[ωB97M-V/SMD//B3LYP-D4 with no outer waters and a literature proton hydration energy] the aqueous equilibrium [Co(C3H4N2)2(H2O)4]²⁺ ⇌ [Co(C3H4N2)2(OH)(H2O)3]⁺ + H⁺, ligand, in any protonation state: pyrazole (remark: this method missed its lab check; the method's mean absolute error on like measurements is 4.1 log units): −log K_a at 25 °C = 8.9, Δ_rG° at 25 °C = 51.0 kJ mol⁻¹
[ωB97X-D3(BJ)] reactant complex of the gas-phase abstraction Ni(tmeda)Cl2 + Cl → Ni(CH3N(CH2)CH2CH2N(CH3)CH3)Cl2 + HCl, doublet; tmeda: tetramethylethylenediamine (remark: spin-contaminated): S − S(separated reactants) at 298 K and 1 bar = -150.9 J/(mol K), length of the additional Ni-Cl bond between the two reactants = 2.16 Å, Ni-Cl Mayer bond order (extra bond between the reactants) = 0.91, Hirshfeld fragment charge (first reactant) = 0.20 e, sum of atomic spin populations over the first reactant = 1.10
[r2SCAN-D4//ωB97X-D3(BJ)] gas-phase dissociative electron attachment e⁻ + MoCl2(NCMe)2 → MoCl(NCMe)2 + Cl⁻, NCMe: acetonitrile (remark: not checked against measurements): 0 K thermochemical threshold energy = -0.81 eV
[HSE06] zincblende aluminium arsenide in F4̄3m, no. 216, Be-for-Al substitution next to a Te-for-As substitution, in its lowest form at each charge (remark: not checked against measurements): algebraically smallest eigenvalue of P_ij, the elastic dipole tensor, in the 0 charge state (positive if the crystal expands) = -0.6 eV, median of the three elastic dipole tensor eigenvalues for the defect with charge 0 (positive when the crystal tends to expand) = -0.6 eV, largest principal value of the elastic dipole tensor in charge state 0 (positive for lattice expansion) = 0.0 eV
[r2SCAN] rock-salt HfN Σ3 (110)/(114)[11̄0] ATGB (remark: not checked against measurements; may include another fault beside the boundary; a lower structure may exist): areal excess volume = 0.51 Å
[rev-vdW-DF2//r2SCAN+rVV10] Br-covered Ir(100) at a coverage of 13.6 Br atoms/nm², starting from the clean surface, reaction 1/2 Br2(g) → Br(surface), 1.18 nm² cell (remark: r2SCAN+rVV10 missed its lab check; a rebuilt layer, which a real surface needn't reach): mean reaction energy between zero coverage and this coverage = -1.16 eV, interval-averaged reaction energy (coverage from 10.2/nm² to the current coverage) = -0.28 eV
[LDA on r2SCAN+rVV10 geometries] a free-standing (100) film of 6 cation layers cut from body-centred tetragonal (P42/mnm) GaN, indexed on a 5.5 × 5.5 × 3.2 Å cell, 2×1 cell, with 4 H2O taken up on each face per 35 Å² cell (remark: the same calculation in r2SCAN+rVV10 missed its lab check): E_surf (mean of both faces, relative to the crystal and free H2O at 0 K) = -1.8 J m-2, adsorption energy per H₂O relative to the bare film (negative if favorable) = -1.702 eV
[HSE06] rutile TiO2 in P42/mnm, Os on Ti's site, net spin 1 μB at charge +3 and 2 μB at charge +2 (remark: depends on the cell's size; the host also self-traps holes; such barriers missed their lab check, and real ones can be far lower): classical hole capture barrier at charge +2 from the configuration coordinate diagram = 0.05 eV, nonradiative hole capture barrier in the Marcus approximation, charge state +2 before capture = 0.06 eV